DFT results

Calculations on a Zn atom (bonded to 3 O; to 4 O without the defect; 2.26 Å from the defect) at an O vacancy (charge 0; the missing O was bonded to 1 In and 3 Zn; nearest metals Zn at 1.6 Å, In at 1.6 Å, Zn at 2.3 Å, Zn at 3.0 Å and Zn at 3.1 Å) in low-density a-InGaZnO4 model with ρ = 4.75 g·cm⁻³ with HSE06 on r2SCAN geometries (remark: such values missed their lab check; a learned potential made the glass; includes a lasting rearrangement of the glass; the sign means little, as η is near 1) yield a quadrupole coupling C_Q of ⁶⁷Zn of 41.9 MHz.
Calculations on a Zn atom (bonded to 4 O; 3.86 Å from the defect) at an O vacancy holding one H (charge +1; as H on metal; the missing O was bonded to 1 Ga and 2 Zn; nearest metals Ga at 1.9 Å, Zn at 2.0 Å, Zn at 2.6 Å, Zn at 2.8 Å and Zn at 2.9 Å) in amorphous GaZnO_x (Ga/Zn = 1/5) with HSE06 on r2SCAN geometries (remark: such values missed their lab check; a learned potential made the glass; includes a lasting rearrangement of the glass) yield a quadrupole coupling C_Q of ⁶⁷Zn of -21.3 MHz.